Computed values

cubic CdTe in F-43m, no. 216, stretched along [221], otherwise unconstrained; r2SCAN; elastic strain energy per atom under a tensile strain of 1% 0.5 meV per atom; elastic strain energy per atom under a tensile strain of 2.5% 3.1 meV per atom; elastic strain energy per atom under a tensile strain of 5% 12.0 meV per atom; elastic strain energy per atom under a tensile strain of 7.5% 26.2 meV per atom; elastic strain energy per atom under a tensile strain of 10% 44.9 meV per atom; elastic strain energy per atom under a tensile strain of 12.5% 67.3 meV per atom
hydroxylated m-HfO₂(-111) with 2.3 terminal and 2.3 bridging OH groups per nm², band of the antisymmetric Hf-O stretch of O bonded to three Hf (mixed with the antisymmetric Hf-O stretch of O bonded to two Hf; skeletal bend at Hf bonded to seven O; one mode per cell) at the reacting site after the step O-H* + O-Hf(OH)3* → (O)2Hf(OH)2* + H2O (earlier: HfCl4 binds at O-H and loses Cl as HCl, then H2O replaces the grafted group's Cl with OH, releasing HCl (three times)), 1.3 nm² supercell; rev-vdW-DF2 (remark: the product may have lower forms); average length of the stretching bonds 1.978 Å